Calculated properties

## In2AlP3 [P3m1]
r2SCAN results
calculated smallest direct gap: 1.587 eV

## GaN
LDA results
calculated smallest direct gap: 2.157 eV
measured: band gap = 3.44 eV (direct)

## tetragonal PbTiO3 [P4mm]
GW (G0W0 from PBE) results
calculated smallest direct gap: 3.818 eV

## HfTiGe2O8 [I-4m2]
r2SCAN results
calculated smallest direct gap: 3.285 eV